Computed values

* Fe7Ni in Im-3m, No. 229: DFT (r2SCAN) magnetization M 2.45 Bohr magnetons per atom
* PtNi3 in R-3m, No. 166, +4.5% shear deformation between [1-100] and [0001]: DFT (r2SCAN) magnetization M 0.65 Bohr magnetons per atom [experiment: unstrained Ni0.75Pt0.25 (alloy): saturation moment per atom 0.44 μB]